DFT results

When a single interstitial Rh atom in a-TiSi2O6 (q = 0, ensemble mean over amorphous models, lowest-energy site in each) is calculated with r²SCAN (remark: a learned potential made the glass), the Bader partial charge of rhodium is 0.34 e and the total spin moment of the cell is 1 Bohr magnetons. When a single interstitial Rh atom in a-Al3O3N (q = 0, mean over supercells) is calculated with r²SCAN (remark: a learned potential made the glass), the Bader charge of Rh at the highest-energy point of the migration path is -0.26 e, the net spin moment at the transition state of migration is 1 Bohr magnetons, the closest-atom distance from Rh in the transition-state configuration for migration is 2.12 Å and the strain energy of the amorphous host at the migration saddle point is 1.98 eV. When diffusion of interstitial Rh in hafnium nitride (Fm-3m) is calculated with r²SCAN, the Bader atomic charge of rhodium in the transition-state configuration is -0.27 e, the transition-state rhodium magnetic moment is 0 Bohr magnetons, the relaxation volume at the saddle point is 24.8 Å³, the minimum Rh-N distance at the transition state is 2.06 Å and the minimum Rh-Hf distance at the transition state is 2.20 Å. When an excess Rh atom in borophosphosilicate glass with B/Si = 3/14 and P/Si = 2/14 (q = -1, ensemble mean over amorphous models, lowest-energy site in each) is calculated with r²SCAN (remark: the glass is a bond-switching model), the Bader partial charge of rhodium is 0.14 e and the total spin moment of the cell is 0.0 Bohr magnetons. When a single interstitial Rh atom in a-HfAl2O5 (q = +2, ensemble mean over amorphous models, lowest-energy site in each) is calculated with r²SCAN (remark: a learned potential made the glass), the Bader partial charge of rhodium is 0.94 e and the total spin moment of the cell is 1 Bohr magnetons. We ran r²SCAN on a single interstitial Rh atom in a-SrTiO3 (q = -1, ensemble mean over amorphous models, lowest-energy site in each) (remark: a learned potential made the glass) and found that its Bader partial charge of rhodium is -0.40 e and its total spin moment of the cell is 0.0 Bohr magnetons. When diffusion of interstitial Rh in tantalum (P42/mnm) is calculated with r²SCAN, the rhodium Bader net charge in the minimum-energy state is -1.75 e, the Rh magnetic moment in the lowest-energy configuration is 0 Bohr magnetons, the defect relaxation volume in the ground state is 18.3 Å³ and the shortest Rh-Ta distance in the lowest-energy state is 2.33 Å. We ran r²SCAN on an extra rhodium atom in CH2-bridged organosilicate glass (SiCOH) with a CH2 bridge fraction of 0.25 (q = 0, ensemble mean over amorphous models, lowest-energy site in each) (remark: the glass is a bond-switching model) and found that its Bader partial charge of rhodium is -0.01 e and its total spin moment of the cell is 1 Bohr magnetons. We ran r²SCAN on Rh diffusion by exchange with a vacancy in niobium disilicide (P6222) (occupying the Si lattice site, associated with a missing Si atom) and found that its Bader atomic charge of rhodium in the transition-state configuration is -0.96 e, its transition-state rhodium magnetic moment is 0 Bohr magnetons, its relaxation volume at the saddle point is 4.3 Å³, its minimum Rh-Si distance at the transition state is 2.41 Å and its minimum Rh-Nb distance at the transition state is 2.68 Å. We ran r²SCAN on a single interstitial Rh atom in a-Na2Si2O5 (q = +3, ensemble mean over amorphous models, lowest-energy site in each) (remark: a learned potential made the glass) and found that its Bader partial charge of rhodium is 1.38 e and its total spin moment of the cell is 2 Bohr magnetons. When an added Rh atom in Ni3Si (Pm-3m) (having taken the site of one Ni, which it pushed off) is calculated with r²SCAN, the partial charge on rhodium from Bader analysis is -0.47 e, the atomic magnetic moment of rhodium is 0.07 Bohr magnetons, the trace of the relaxation volume tensor is 22.8 Å³, the d_min(Rh-Si) is 2.51 Å and the d_min(Rh-Ni) is 2.54 Å. When Rh on Mo's site in Mo3Si (Pm-3n) is calculated with r²SCAN, the partial charge on rhodium from Bader analysis is -0.71 e, the atomic magnetic moment of rhodium is 0 Bohr magnetons, the trace of the relaxation volume tensor is -0.8 Å³, the d_min(Rh-Mo) is 2.48 Å and the d_min(Rh-Si) is 2.71 Å. When a surface Rh atom (bonded to 9 Rh, and to W of the adsorbate; 0.1 Å below the adsorbate-free surface's top heavy atom) beside intact adsorbed WCl5 on bare Rh(111) (coverage 1.01 per nm²) is calculated with r2SCAN on r2SCAN+rVV10 geometries (remark: includes a rearrangement of the slab; may be in another magnetic state; at best metastable, as a reacted form is lower), the ground-state q_Bader(Rh) is -0.11 e and the Bader charge on Rh in the core-hole state, including the charge of the hole is -0.21 e. When a Rh_Ti center in titanium silicon carbide (P63/mmc) (most stable of the symmetry-inequivalent sites) is calculated with r²SCAN, the partial charge on rhodium from Bader analysis is -0.19 e, the atomic magnetic moment of rhodium is 0 Bohr magnetons, the trace of the relaxation volume tensor is -2.7 Å³, the d_min(Rh-C) is 2.19 Å and the d_min(Rh-Si) is 2.51 Å. We ran r²SCAN on an extra Rh atom in phosphosilicate glass with one P to eight Si (charge 0, mean over cells) (remark: the glass is a bond-switching model) and found that its QTAIM charge of Rh at the start of migration is 0.25 e, its total magnetic moment in the initial state of migration is 1 Bohr magnetons, its distance between Rh and the closest neighboring atom in the initial configuration for migration is 2.00 Å and its strain energy of the amorphous host at the initial state of the hop is 5.01 eV. When a single interstitial Rh atom in a-TeO2 (q = 0, mean over supercells) is calculated with r²SCAN (remark: a learned potential made the glass), the QTAIM charge of Rh at the start of migration is 0.56 e, the total magnetic moment in the initial state of migration is 1 Bohr magnetons, the distance between Rh and the closest neighboring atom in the initial configuration for migration is 2.07 Å and the strain energy of the amorphous host at the initial state of the hop is 3.04 eV.